Q: What does scalar-relativistic LDA give for a neutral Ti atom interacting with a neutral Zn atom in vacuum (ΔE = E_pair − ΣE_atom, lowest electronic state identified) (remark: not checked against measurements)?
A: The interaction potential at an internuclear distance of 0.2 Å is 11957.2 eV, the interaction potential at an internuclear distance of 0.25 Å is 7258.7 eV, the interaction potential at an internuclear distance of 0.3 Å is 4679.0 eV, the interaction potential at an internuclear distance of 0.35 Å is 3187.6 eV, the interaction potential at an internuclear distance of 0.4 Å is 2272.1 eV and the interaction potential at an internuclear distance of 0.45 Å is 1624.3 eV.

Task: estimate the scalar-relativistic Hartree-Fock result for an isolated pair of neutral Zn and W atoms (lowest electronic state found, relative to the separate atoms) (remark: not checked against measurements).
Answer: interaction potential at an internuclear distance of 0.35 Å 7796.1 eV, interaction potential at an internuclear distance of 0.4 Å 5256.7 eV, interaction potential at an internuclear distance of 0.45 Å 3676.5 eV, interaction potential at an internuclear distance of 0.5 Å 2640.7 eV, interaction potential at an internuclear distance of 0.6 Å 1409.3 eV and interaction potential at an internuclear distance of 0.7 Å 764.7 eV

Task: estimate the scalar-relativistic ωB97M-V result for a neutral Sr atom interacting with a neutral Hf atom in vacuum (ΔE = E_pair − ΣE_atom, lowest electronic state identified) (remark: not checked against measurements; lacks spin-orbit coupling, which matters here).
Answer: interaction potential at an internuclear distance of 1.1 Å 145.9 eV, interaction potential at an internuclear distance of 1.2 Å 96.86 eV, interaction potential at an internuclear distance of 1.3 Å 64.72 eV, interaction potential at an internuclear distance of 1.4 Å 43.79 eV, interaction potential at an internuclear distance of 1.5 Å 29.90 eV and interaction potential at an internuclear distance of 1.6 Å 20.58 eV

Q: What does scalar-relativistic r²SCAN give for a neutral Te atom interacting with a neutral Lu atom in vacuum (ΔE = E_pair − ΣE_atom, lowest electronic state identified) (remark: not checked against measurements)?
A: The interaction potential at an internuclear distance of 1.5 Å is 36.51 eV, the interaction potential at an internuclear distance of 1.6 Å is 24.39 eV, the interaction potential at an internuclear distance of 1.8 Å is 9.166 eV, the interaction potential at an internuclear distance of 2 Å is 1.514 eV, the interaction potential at an internuclear distance of 2.2 Å is -2.176 eV and the interaction potential at an internuclear distance of 2.4 Å is -3.711 eV.

Q: What does scalar-relativistic r²SCAN give for a neutral Sc atom interacting with a neutral Ir atom in vacuum (ΔE = E_pair − ΣE_atom, lowest electronic state identified) (remark: not checked against measurements)?
A: The interaction potential at an internuclear distance of 0.7 Å is 667.7 eV, the interaction potential at an internuclear distance of 0.8 Å is 383.1 eV and the interaction potential at an internuclear distance of 0.9 Å is 224.1 eV.

Task: estimate the scalar-relativistic MP2 result for an isolated pair of neutral Mg and Ir atoms (lowest electronic state found, relative to the separate atoms) (remark: not checked against measurements; lacks spin-orbit coupling, which matters here; less sure, as one determinant describes the pair poorly).
Answer: interaction potential at an internuclear distance of 1.8 Å 1.787 eV

Task: estimate the scalar-relativistic MP2 result for a neutral Cr atom interacting with a neutral Ru atom in vacuum (ΔE = E_pair − ΣE_atom, lowest electronic state identified) (remark: not checked against measurements; less sure, as one determinant describes the pair poorly; far from CCSD(T), as second order isn't enough).
Answer: interaction potential at an internuclear distance of 1.3 Å 12.64 eV, interaction potential at an internuclear distance of 1.4 Å 4.159 eV, interaction potential at an internuclear distance of 1.5 Å -1.257 eV, interaction potential at an internuclear distance of 1.6 Å -4.147 eV and interaction potential at an internuclear distance of 1.8 Å -6.237 eV

Task: estimate the scalar-relativistic ωB97M-V result for a neutral H atom interacting with a neutral W atom in vacuum (ΔE = E_pair − ΣE_atom, lowest electronic state identified) (remark: not checked against measurements).
Answer: interaction potential at an internuclear distance of 0.3 Å 497.6 eV, interaction potential at an internuclear distance of 0.35 Å 341.6 eV and interaction potential at an internuclear distance of 0.4 Å 242.8 eV

Task: estimate the scalar-relativistic r²SCAN result for a neutral Ga atom interacting with a neutral Re atom in vacuum (ΔE = E_pair − ΣE_atom, lowest electronic state identified) (remark: not checked against measurements).
Answer: interaction potential at an internuclear distance of 0.8 Å 457.7 eV and interaction potential at an internuclear distance of 0.9 Å 276.2 eV

Task: estimate the scalar-relativistic MP2 result for an isolated pair of neutral N and Kr atoms (lowest electronic state found, relative to the separate atoms) (remark: not checked against measurements).
Answer: interaction potential at an internuclear distance of 0.4 Å 1028.0 eV, interaction potential at an internuclear distance of 0.45 Å 743.2 eV, interaction potential at an internuclear distance of 0.6 Å 324.6 eV, interaction potential at an internuclear distance of 0.7 Å 200.2 eV, interaction potential at an internuclear distance of 0.8 Å 123.0 eV and interaction potential at an internuclear distance of 0.9 Å 74.73 eV

Q: What does scalar-relativistic ωB97M-V give for a neutral Ru atom interacting with a neutral In atom in vacuum (ΔE = E_pair − ΣE_atom, lowest electronic state identified) (remark: not checked against measurements)?
A: The interaction potential at an internuclear distance of 0.35 Å is 8462.8 eV, the interaction potential at an internuclear distance of 0.4 Å is 5806.9 eV, the interaction potential at an internuclear distance of 0.45 Å is 4164.0 eV, the interaction potential at an internuclear distance of 0.5 Å is 3087.6 eV, the interaction potential at an internuclear distance of 0.6 Å is 1766.2 eV and the interaction potential at an internuclear distance of 0.7 Å is 1014.3 eV.

Task: estimate the scalar-relativistic MP2 result for an isolated pair of neutral Se atoms (lowest electronic state found, relative to the separate atoms) (remark: not checked against measurements).
Answer: interaction potential at an internuclear distance of 1.3 Å 34.63 eV, interaction potential at an internuclear distance of 1.4 Å 20.77 eV, interaction potential at an internuclear distance of 1.5 Å 11.49 eV, interaction potential at an internuclear distance of 1.6 Å 5.377 eV, interaction potential at an internuclear distance of 1.8 Å -1.007 eV and interaction potential at an internuclear distance of 2 Å -3.202 eV

Task: estimate the scalar-relativistic CCSD(T) result for a neutral Nb atom interacting with a neutral Ta atom in vacuum (ΔE = E_pair − ΣE_atom, lowest electronic state identified) (remark: not checked against measurements; lacks spin-orbit coupling, which matters here).
Answer: interaction potential at an internuclear distance of 1.1 Å 126.8 eV, interaction potential at an internuclear distance of 1.2 Å 75.78 eV, interaction potential at an internuclear distance of 1.3 Å 44.21 eV, interaction potential at an internuclear distance of 1.4 Å 24.50 eV, interaction potential at an internuclear distance of 1.5 Å 12.32 eV and interaction potential at an internuclear distance of 1.6 Å 5.036 eV

Task: estimate the scalar-relativistic CCSD(T) result for a neutral Zn atom interacting with a neutral Os atom in vacuum (ΔE = E_pair − ΣE_atom, lowest electronic state identified) (remark: not checked against measurements).
Answer: interaction potential at an internuclear distance of 0.9 Å 269.6 eV

Q: What does scalar-relativistic r²SCAN give for a neutral V atom interacting with a neutral Mn atom in vacuum (ΔE = E_pair − ΣE_atom, lowest electronic state identified) (remark: not checked against measurements; r2SCAN's free V atom has a configuration that isn't the lowest in CCSD(T))?
A: The interaction potential at an internuclear distance of 1.4 Å is 0.906 eV, the interaction potential at an internuclear distance of 1.5 Å is -0.592 eV and the interaction potential at an internuclear distance of 1.6 Å is -1.215 eV.

Q: What does scalar-relativistic r²SCAN give for an isolated pair of neutral Te and Tl atoms (lowest electronic state found, relative to the separate atoms) (remark: not checked against measurements)?
A: The interaction potential at an internuclear distance of 0.4 Å is 9007.3 eV, the interaction potential at an internuclear distance of 0.45 Å is 6320.6 eV, the interaction potential at an internuclear distance of 0.5 Å is 4594.5 eV, the interaction potential at an internuclear distance of 0.6 Å is 2589.4 eV, the interaction potential at an internuclear distance of 0.7 Å is 1506.3 eV and the interaction potential at an internuclear distance of 0.8 Å is 912.4 eV.